We ran r2SCAN+rVV10 on ZrCl₄/Si(100)-(2×1)-Br (one Br bonded to each dimer atom) (coverage 0.85 per nm², intact) and found that its shortest nonbonded Zr···Br distance between adsorbate Zr and surface Br is 3.76 Å and its maximum change in Zr–Cl bond length upon adsorption is 0.011 Å.